Simulation summary

compound; symmetry; case; theory; transition temperature T_tr for the first symmetry change of the mean structure (uMLIP molecular dynamics) [K]
ZrPt; Cmcm; temperature: 1200; PET-MAD, by heating in classical dynamics; 112
CaNbO3; Pnma; temperature: 1600; PET-MAD, by heating in classical dynamics; 1450